DFT results

[HISS] interstitial H near the interface of nitrided SiO2 on the polar faces of 4H-SiC, 1.9 Å into the amorphous SiO2 from interface 1, the Si face, (0001), of 4H-SiC against nitrided SiO2, bonded to 1 N at charge +1, bonded to 1 Si at charge -1, Fermi level at the VBM of 4H-SiC, against H2 molecules (remark: one site in one model; not checked against measurements): E^f (q = +1) = -1.87 eV, E^f (q = 0) = 2.40 eV, E^f (q = -1) = 3.41 eV
[optB88-vdW//PBE0-D3(BJ)] gas-phase reaction CH2CHCHCHCCH → CHCCHCHCCH + H2 (remark: not checked against measurements): ΔH_rxn at 298 K = 175.1 kJ mol⁻¹
[r2SCAN] amorphous InGaZnO4 (cooled at 3 K/ps), O atom (bonded to 2 Ga and 2 Zn; 3.04 Å from the defect) at interstitial H (charge +1; as a hydroxyl; nearest metals Zn at 2.5 Å, Zn at 2.6 Å, In at 2.7 Å, Zn at 2.9 Å and Zn at 3.0 Å) (remark: not checked against measurements; a learned potential made the glass; without the cell's charged background, about 0.2 eV higher per unit of positive charge; with the core hole its sign may differ): initial-state O 1s core-level binding energy shift relative to the O average in the defect-free film = 0.11 eV, initial-state contribution to the O 1s binding energy shift, referenced to the same atom with no defect present = 0.07 eV
[r2SCAN with semicore states] amorphous In2O3, In atom (bonded to 5 O at 2.06 to 2.23 Å), defect-free quenched configuration #1 (remark: such values missed their lab check, which had only other elements; a learned potential made the glass): C_Q(¹¹⁵In) = 219 MHz
[r2SCAN] trigonal yttrium oxyfluoride, Ru at the Y position: net atomic charge of Ru from Bader analysis, defect charge state +3 = 2.29 e, net atomic charge of Ru from Bader analysis, defect charge state +2 = 2.05 e, net atomic charge of Ru from Bader analysis, defect charge state +1 = 1.77 e, net atomic charge of Ru from Bader analysis, defect charge state 0 = 1.50 e, net atomic charge of Ru from Bader analysis, defect charge state -1 = 1.05 e, net atomic charge of Ru from Bader analysis, defect charge state -2 = 0.62 e
[optB88-vdW//r2SCAN+rVV10] Mo(110) surface covered by half a monolayer of oxygen on triply coordinated sites in a (2×1) pattern, aniline adsorbed, 1.12 nm² surface unit cell (remark: not checked against measurements): adsorption energy for molecular (undissociated) adsorption, negative if favourable = -1.35 eV
[r2SCAN+rVV10] pristine Ru(0001), surface Ru atom (bonded to H and 9 Ru, and to 2 B of the adsorbate; level with the adsorbate-free surface's top heavy atom) beside reacted B2H6 (split into B2H5 (on Ru) and H (on Ru)), surface coverage 0.99 nm⁻² (remark: other products may be lower): bond distance R(Ru–H) = 1.86 angstrom, shortest Ru–Ru bond length = 2.61 angstrom, largest bonded Ru–Ru distance = 2.80 angstrom, minimum Ru–B bond distance to the adsorbed species = 2.15 angstrom, d_max(Ru–B) to the adsorbate = 2.18 angstrom
[r2SCAN] antipolar Pbca phase of HfO2 with 6.25% of the cations replaced by Ce, layer by layer, in adjacent cation planes normal to the b axis of the ferroelectric phase, fully relaxed Hf30Ce2O64 supercell (remark: not checked against measurements): energy relative to the polar orthorhombic Pca2_1 phase = -12.7 meV per formula unit
[transition-state theory on r2SCAN+rVV10] Rh(111) with 4.0 Cl per nm² on its terrace, etch step *RhCl2 + *Cl → RhCl3(g) (the Rh is an adatom, and takes Cl from the terrace), 0.99 nm² cell (remark: not checked against measurements; a higher saddle may lie on the way; its electronic state is in doubt; r2SCAN+rVV10's magnetism here may be an artefact; the products lie above the transition state): log10[k(25 °C)/s⁻¹] for crossing the barrier = 7.4, log10[k(250 °C)/s⁻¹] for crossing the barrier = 9.6, log10[k(600 °C)/s⁻¹] for crossing the barrier = 10.8
[LAK on r2SCAN geometries] a-InZnO (In:Zn = 1:2), Zn atom (neighbours O at 1.94, 1.94 and 1.99 Å; nearest metal Zn at 2.63 Å; 1.73 Å from the defect) at an O vacancy (charge +1; the missing O was bonded to 3 Zn; nearest metals Zn at 1.7 Å, Zn at 1.8 Å, Zn at 2.1 Å, Zn at 2.9 Å and Zn at 3.2 Å) (remark: not checked against measurements; a learned potential made the glass; it may ionize in a larger cell; the isotropic part lacks core polarization; this form is never the stable one in HSE06): A_iso(⁶⁷Zn) = 235 MHz, ⁶⁷Zn hyperfine principal value (smallest in magnitude) = 223 MHz, principal ⁶⁷Zn hyperfine coupling constant of intermediate magnitude = 224 MHz, largest-magnitude principal component of the zinc-67 hyperfine interaction = 257 MHz
[r2SCAN+rVV10] Cu adatom on free-standing monolayer h-BN: lowest-energy charge state for a mid-gap Fermi level = 0.00 e
[HSE06] bismuth atom replacing tin in a free-standing 1T-SnS2 monolayer (remark: a lower bound, as the guest's own compounds aren't counted; not checked against measurements): neutral defect formation energy under Sn-rich conditions, with μ_Bi referenced to solid Bi = 1.64 eV, neutral defect formation energy under S-rich conditions, with μ_Bi referenced to solid Bi = 0.28 eV
[rev-vdW-DF2 with HSE06 band edges] carbon (C) (Fd-3m), substitutional W, atoms exchanged with reservoirs of the pure elements (remark: not converged with the cell's size; not checked against measurements): midgap formation energy = 13.84 eV, defect charge state q (EF at midgap) = 0.00 e
[r2SCAN+rVV10] rutile TiO2 with 2 Ti replaced by Pb and 2 oxygen vacancies in a supercell of 8 formula units, lowest-energy arrangement identified, zero stress, space group Cm (No. 8) (remark: not checked against measurements; the rutile cell is probably only metastable; the rutile cell is partly reconstructed): relative contribution of O orbitals to the VB edge = 0.74, relative contribution of Pb orbitals to the VB edge = 0.20, relative contribution of Ti orbitals to the VB edge = 0.05, proportion of the conduction band edge derived from titanium states = 0.82, proportion of the conduction band edge derived from oxygen states = 0.09, proportion of the conduction band edge derived from lead states = 0.09
[ωB97M-V//ωB97X-D3(BJ)] gas-phase dissociation InMe2Et → InMe2 + C2H5 (remark: not checked against measurements): D_0 = 2.49 eV
[transition-state theory on HSE06-D3(BJ)//r2SCAN+rVV10] Si0.5Ge0.5(100)-(2×1) with the dangling bond of each dimer atom saturated by one Cl, reaction BCl3 → BCl2* + Cl* (with further changes of bonds, opening one of the surface's Si-Ge bonds), 1.22 nm² supercell, gas pressure 10 Pa (remark: r2SCAN+rVV10 missed its lab check on sticking probabilities; one random arrangement of the alloy; other bonds change too; the product can fall back, so it assumes a further step that takes 1 s): base-10 logarithm of the per-site net rate in s⁻¹ at 150 °C, assuming no competing reactions = -24.2, base-10 logarithm of the per-site net rate in s⁻¹ at 250 °C, assuming no competing reactions = -22.1, base-10 logarithm of the per-site net rate in s⁻¹ at 350 °C, assuming no competing reactions = -20.7, base-10 logarithm of the per-site net rate in s⁻¹ at 450 °C, assuming no competing reactions = -19.6